DFT results

When Hf5ZrCN5 (Cm) is calculated with GGA-PBEsol, the volume is 11.6 Å³/atom.
We ran LDA on the Ge2SiC(11-20) surface (P3m1) (t_film = 3.5 Å) and found that its density of states within about 0.2 eV of the Fermi level is 0.117 states/eV per atom.